CaPb3F8 in Pm-3m by optPBE-vdW → V/N 16.9 Å³/atom